Simulation summary

## W-Al compound WAl [P4/nmm]
GGA-PBEsol results
bulk resistivity × MFP, c direction: 25.56 10⁻¹⁶ Ω m²

## zirconium titanium niobium germanide (ZrTi₂NbGe₂) [P4mm]
r2SCAN meta-GGA results
bulk resistivity × MFP, c direction: 24.61 10⁻¹⁶ Ω m²

## titanium platinum nitride (Ti₂PtN) [R3̄m]
BEEF-vdW results
bulk resistivity × MFP, c direction: 41.38 10⁻¹⁶ Ω m²

## lanthanum zinc silicide (La₃Zn₂Si) [P4/mmm]
GGA-PBEsol results
bulk resistivity × MFP, c direction: 20.63 10⁻¹⁶ Ω m²

## Ta-Mo compound TaMo₂ [P4/nmm]
r2SCAN meta-GGA results
bulk resistivity × MFP, c direction: 13.25 10⁻¹⁶ Ω m²

## lutetium gold oxide (Lu₂AuO₂) [I4/mmm]
GGA-PBEsol results
remark: doubtful: two programs disagree under PBEsol
bulk resistivity × MFP, c direction: 663.6 10⁻¹⁶ Ω m²

## lanthanum nickel copper silicide (LaNiCuSi₂) [I4̄m2], on the lattice of ZrNiCuSi2
GGA-PBEsol results
bulk resistivity × MFP, c direction: 10.30 10⁻¹⁶ Ω m²

## AlBa₂SiZn₂ [P6̄m2], on the lattice of Ba2Zn2SiSn
GGA-PBEsol results
bulk resistivity × MFP, c direction: 144.1 10⁻¹⁶ Ω m²